Ba2PdSe (barium palladium selenide) (R-3m, no. 166), neutral Ba vacancy (V(Ba)), 28-atom supercell, referenced to the pure elements | SevenNet-l3i5 (machine-learned potential) | energy of formation 2.92 eV
Mn2FeGaC (manganese iron gallium carbide) (P4/mmm, no. 123), neutral Fe vacancy (V(Fe)), 30-atom supercell, referenced to the pure elements | hybrid DFT (HSE06) (remark: doubtful: it includes the strain energy of another functional's geometry) | energy of formation 1.06 eV
ZrWMo2S8 (zirconium tungsten molybdenum sulfide) (P-6m2, no. 187), neutral Mo vacancy (V(Mo)), 36-atom supercell, referenced to the pure elements | hybrid DFT (HSE06) (remark: doubtful: it includes the strain energy of another functional's geometry) | energy of formation 6.55 eV
zinc tin trioxide (Pnc2, no. 30), neutral O vacancy (V(O)) (site 4 of 4), 40-atom supercell, referenced to the pure elements | MACE-MPA-0+D3(BJ) (machine-learned potential) | energy of formation 3.90 eV
MgZnSe2 (magnesium zinc selenide) (Cm, no. 8), neutral Mg vacancy (V(Mg)) (site 2 of 4), 32-atom supercell, referenced to the pure elements | PET-OMat-S (machine-learned potential) | energy of formation 4.41 eV
Pb7Se4Te3 (Immm, no. 71), neutral Se vacancy (V(Se)) (site 1 of 2), 28-atom supercell, referenced to the pure elements | hybrid DFT (HSE06) (remark: doubtful: it includes the strain energy of another functional's geometry) | energy of formation 2.56 eV
BaSn4Sb2 (barium tin antimonide) (R-3m, no. 166), neutral Sn vacancy (V(Sn)) (10-fold site), 28-atom supercell, referenced to the pure elements | DFT-PBEsol (remark: doubtful) | energy of formation 0.08 eV
TaW3S4Se4 (Imm2), neutral Ta interstitial, 24-atom cell, from the pure elements | rVV10 (remark: doubtful: the cells may differ in a second way, such as a distortion that only some of them made, so their differences needn't come from the stated change) | energy of formation 1.45 eV